First-principles data

Compound	Space group	Case	Method	Result
ordered TiTa₀.₅Nb₀.₅Cu₄	C2/m	+1% biaxial strain parallel to (010)	r²SCAN	d_max from Ta to its first coordination shell 2.777 Å; strain perpendicular to the (010) plane -0.580 %
weberite-type La₃TaO₇	-	-0.5% uniaxial deformation along [100]	r²SCAN	d_max from Ta to its first coordination shell 2.004 Å; avg. transverse strain εT 0.198 %
GaTaO4	Cmmm	+3% uniaxial strain along [100]	r²SCAN	d_max from Ta to its first coordination shell 2.014 Å; avg. transverse strain εT -0.317 %
Li2TaNbO6	Amm2	+0.5% biaxial strain in the (001) plane	r²SCAN	d_max from Ta to its first coordination shell 1.977 Å; strain perpendicular to the (001) plane -0.638 %
Au1 Ta1	Cmme	under an applied pressure of 5 GPa	r²SCAN	d_max from Ta to its first coordination shell 3.048 Å; dilatation ΔV/V -2.500 %
Ge6 Hf1 Ta1 Ti1	P2	under an applied pressure of 4.5 GPa	r²SCAN	d_max from Ta to its first coordination shell 2.859 Å; dilatation ΔV/V -3.004 %
Ta1 W3	Immm	-1% biaxial strain parallel to (001)	r²SCAN	d_max from Ta to its first coordination shell 2.802 Å; strain perpendicular to the (001) plane 0.885 %
TaRh2	Cmcm	-1.2% biaxial strain in the (010) plane	r²SCAN	d_max from Ta to its first coordination shell 3.087 Å; strain perpendicular to the (010) plane 1.381 %
ordered InTa₀.₅Nb₀.₅O₄	P2	-1.5% biaxial strain parallel to (010)	r²SCAN	d_max from Ta to its first coordination shell 2.128 Å; strain perpendicular to the (010) plane 1.631 %
Ti2TaMo3	Cmmm	+1% uniaxial strain along [100]	r²SCAN	d_max from Ta to its first coordination shell 2.785 Å; avg. transverse strain εT -0.460 %
Fe1 O4 Ta1	I4̄m2	-3.6% biaxial strain parallel to (001)	HSE06	d_max from Ta to its first coordination shell 2.024 Å; strain perpendicular to the (001) plane 5.656 %
ordered Ta₀.₅Nb₀.₅As₀.₅P₀.₅	Pmm2	-	r²SCAN	d_max from Ta to its first coordination shell 2.614 Å
ordered Ta₀.₅Nb₀.₅As₂	Cm	-1.5% uniaxial deformation along [001]	r²SCAN	d_max from Ta to its first coordination shell 3.429 Å; avg. transverse strain εT 0.321 %
Ti3TaNb2W3Al3	Imm2	+2% biaxial strain in the (001) plane	r²SCAN	d_max from Ta to its first coordination shell 2.788 Å; strain perpendicular to the (001) plane -2.451 %
M'-LuTaO₄	P2/c	-2.4% biaxial strain parallel to (100)	r²SCAN	d_max from Ta to its first coordination shell 2.208 Å; strain perpendicular to the (100) plane 1.458 %
Ta5 V1	Cmmm	+0.75% biaxial strain parallel to (010)	r²SCAN	d_max from Ta to its first coordination shell 3.411 Å; strain perpendicular to the (010) plane -0.867 %